Within PET-OMAD-S (machine-learned potential), MgNiH<sub>2</sub> [No. 123] (+2% (001) biaxial strain) is found to have an energy relative to the unstrained cell of 4.193 meV/atom and a mean in-plane stress, positive in tension of 3.571 GPa.
Ga2Al2P3As [R3m] was studied in PBE, where its bulk modulus equals 76 GPa.
Within PBE, HfTaN2 [P-6m2] (+1.5% uniaxial strain along [0001]) is found to have a density of states within about 0.2 eV of the Fermi level of 0.303 states/eV per atom, a mean Fermi velocity of 5.018 10⁵ m/s, an energy relative to the unstrained cell of 3.853 meV/atom and a uniaxial stress, positive in tension of 7.901 GPa.
Within MACE-MPA-0 (machine-learned potential), PbSrTi<sub>2</sub>O<sub>6</sub> [No. 121] (remark: without LO-TO splitting) is found to have a highest zone-center phonon frequency of 773 cm⁻¹.